Computed values

As measured, Si (Fd-3m) has a thermal conductivity of 156 W/(m K) (diamond, 293 K). We ran r²SCAN on Si and found that its orientation-averaged phonon thermal conductivity at 300 K is 162.4 W m-1 K-1 and its Tr(κ_L)/3 at 300 K with zero isotopic mass variance is 172.5 W m-1 K-1.
When VH4O2BrCl (No. 8) is calculated with SevenNet-0 (machine-learned potential) (remark: not the ground state; doubtful: it relaxed to a cell whose proportions differ from the given one's by over 8%), the cell volume per atom is 14.4 Å³/atom.